gold, +1.5% [111] uniaxial strain, lateral dimensions fixed by optB86b-vdW → computed band gap 0.00 eV [experiment: unstrained Au (Fm-3m): band gap 0 eV (a metal, no gap)]
InCu4Mg [F-43m] by DFT (PBEsol) → volume 14.1 Å³ per atom
pyrite-type SnO2 [Pa-3], +1% uniaxial strain along [111] by GLLB-SC → computed band gap 2.88 eV [experiment: unstrained SnO2 (P42/mnm): band gap 3.6 eV (0 K)]
VW3C4 [Pmm2] by r2SCAN meta-GGA → formation energy -0.22 eV per atom
NiSr3O4 [R-3c] by HSE06 hybrid DFT → computed band gap 3.59 eV
ZnCsAs [C2/m] by DFT (PBEsol) → computed band gap 1.01 eV
InCa2SbO6 [C2/m] by DFT (PBEsol) → volume 12.6 Å³ per atom
Mg4ZnO5 [Immm] by WC (remark: without LO-TO splitting) → highest zone-center phonon frequency 606 cm⁻¹
RhNaTe2 [R-3m] by DFT (PBEsol) → volume 24.9 Å³ per atom
Sn2TeS6 [P-31m] by HSE06+D3(BJ) → bulk modulus 40 GPa
Ba2Cs2AsSb [P4mm], under 1 GPa pressure by DFT-LDA → volume 42.0 Å³ per atom
Ga3AlY4O12 [P-1] by MACE-MPA-0+D3(BJ) (machine-learned potential) → bulk modulus 191 GPa
silicon(IV) oxide [C2/m] by RPA@r2SCAN → formation energy -2.89 eV per atom [experiment: SiO2 (alpha, P3121): formation enthalpy -910.94 kJ/mol (298 K)]
TaVIr2 [I-4m2] by HSE06 hybrid DFT → volume 14.7 Å³ per atom
B2AsN [P-4m2] by SG4 (remark: without LO-TO splitting) → highest zone-center phonon frequency 833 cm⁻¹
GaAl2BP4 [P3m1], +1.5% biaxial strain in the (0001) plane by DFT (PBEsol) → computed smallest direct gap 0.644 eV